## amorphous InGaZnO4, O atom (neighbours Ga at 1.85 Å (which has 4 O), Zn at 1.87 Å (3 O), Zn at 1.95 Å (4 O); 3.82 Å from the defect) at an O vacancy holding one H (charge +1; as H on metal; the missing O was bonded to 2 In and 1 Zn; nearest metals In at 2.0 Å, In at 2.2 Å, Zn at 2.6 Å, Ga at 3.4 Å and Ga at 3.6 Å)
LAK on r2SCAN geometries results
remark: such values missed their lab check; a learned potential made the glass; includes a lasting rearrangement of the glass
quadrupole coupling C_Q of ¹⁷O: 3.98 MHz
field-gradient asymmetry η: 0.18